DFT results

PBEsol predicts that the (001) surface of FeSb2 (space group Pnnm) (6.2 Å film) (remark: doubtful) has a mean nearest-neighbour distance of 2.439 Å, a geometric slab thickness excluding atomic radii of 4.517 Å and a closest atom–atom distance of 2.417 Å.